GGA-PBE gives the As$_\text{Ge}$ defect (next to 4 Si) in SnSi$_{4}$Ge$_{5}$ (Cm) (substituted fraction x = 1/15) (remark: doubtful: it includes the strain energy of another functional's geometry) a substitutional energy of 0.6 eV.